Simulation summary

When SrYAgTe3 (Cmcm, orthorhombic) is calculated with DFT (r2SCAN), the directionally averaged hole effective mass (harmonic mean) is 0.361 m₀.